DFT-r2SCAN predicts that tetragonal Au2 Sc2 Sn1(211) in #127 has a surface energy γ of 1.17 J/m2.
DFT-r2SCAN predicts that tetragonal Ga1 Ir2 Si1 Sr1(001) in #129 has a surface energy γ of 1.35 J/m2.
DFT-r2SCAN predicts that tetragonal Al2 C1 Te1(110) in #122 has a surface energy γ of 1.15 J/m2.
DFT-r2SCAN gives the (10-10) surface of Zr5Sn4 in P63/mcm a surface energy γ of 1.42 J/m2.